Simulation summary

| formula | space group | case | functional | remark | result | measured |
|---|---|---|---|---|---|---|
| zinc-blende Si0.5Ge0.5 | - | +2% equibiaxial strain in (110) | HSE06 | - | computed electronic band gap 0.97 eV | Si0.5Ge0.5 (alloy, amorphous): optical gap 1.45 eV (film, hydrogenated a-Si,Ge:H, about 50 at.% Ge, glow discharge, Tauc plot) |
| MgAg3 | I4/mmm | - | GGA-PBEsol | - | ρλ perpendicular to the c-axis 9.038 10⁻¹⁶ Ω m²; product of resistivity and electron mean free path along the c direction 8.348 10⁻¹⁶ Ω m² | - |
| AgTlGeH6 | P312 | - | r²SCAN | - | enthalpy of formation 0.42 eV/atom | - |
| SrAuSi | I-4m2 | - | PET-MAD-S 1.6 (machine-learned potential) | - | cell volume per atom 24.6 Å³ per atom | - |
| ordered Si0.5Ge0.5O2 | I4_1md | - | GGA-PBEsol | - | cell volume per atom 8.6 Å³ per atom | - |
| Ga2ScAsS3 | Cm | - | LDA | - | enthalpy of formation -0.86 eV/atom | - |
| Zn3TeO2 | Cmc2_1 | - | r²SCAN | - | cell volume per atom 15.8 Å³ per atom | - |
| Mn2Ge | P63/mmc | - | SevenNet-0 (machine-learned potential) | without LO-TO splitting | highest-frequency Γ mode without LO–TO splitting 229 cm^-1 | - |